{"compound": "Si₀.₅Ge₀.₅(100)(2×1) with two H per dimer (one on each atom)", "system": "etch step (*Ge)(*GeH)(*Si)Si(OH) + H2O(g) → (*Ge)(*GeH)Si(OH)2 + *SiH (H2O breaking the Si-Si back bond), reacting Si initially bonded to O (1.66 Å), Si (2.36 Å), Ge (2.40 Å) and Ge (2.47 Å), breaking the 2.36 Å bond, cell area 1.22 nm²", "method": "HSE06-D3(BJ)//r²SCAN+rVV10", "remark": "not checked against measurements; one random arrangement of the alloy", "adsorption energy before reaction (negative if bound) [eV]": -0.49, "reaction energy (from the separated reactants to the product) [eV]": -0.34, "reaction energy (from the separated reactants to the product, at the best site found) [eV]": -0.38}